crystal & method & barrier height for holes going from SiSe$_2$ to AgInO$_2$ [eV] & barrier height for electrons going from AgInO$_2$ to SiSe$_2$ [eV] \\
\hline
Ibam SiSe2(100) on R-3m AgInO2(11-20) & r2SCAN+rVV10 with HSE06 band edges & -0.588 & 0.451 \\